Simulation summary

DFT-LDA predicts that a free-standing 2D crystal of ordered CuS0.5Te0.5 (space group No. 99) (3L) (remark: doubtful) has a workfunction of 4.97 eV.
GGA-PBE gives ordered PbS0.5Se0.5 (100) (space group No. 59) (6.5 Å thick layer) a surface energy per unit area of 0.53 J/m2.